r²SCAN gives tetragonal sodium lithium fluoride (Na$_4$LiF$_5$) (I4/mmm) an optical dielectric constant calculated with r2SCAN of 1.84.

r2SCAN+U gives triclinic mercury iron tungsten oxide (Hg$_2$FeWO$_6$) (P-1) a heat of formation of -1.36 eV/atom.